Computed values

formula; case; theory; remark; energy referenced to the polar Pca21 structure [meV per formula unit]
tetragonal (P42/nmc) ZrO2 with Al on 12.5% of the cation sites, Ti on 6.25% of the cation sites and compensating vacancies on 3.12% of the O sites; stress-free, one quasi-random Zr26Al4Ti2O62 cell; DFT-r2SCAN; the same calculation in r2SCAN+rVV10 missed its lab check; -49.3